{"compound": "low-cristobalite SiO2(101) with 4.9 single silanol groups per square nanometre", "system": "reaction O-BCl2* + NH3 → O-BCl(NH2)* + HCl (co-reactant's ligand exchange; following O-H* + BCl3 → O-BCl2* + HCl; the grafted B is bonded to one O of the surface), cell cross-section 1.63 nm² parallel to the surface", "method": "HSE06-D3(BJ)//r²SCAN+rVV10", "remark": "r2SCAN+rVV10 missed its lab check on barriers", "forward reaction barrier from the adsorbed state [eV]": 1.01, "saddle-point energy relative to the separated reactants [eV]": -0.58}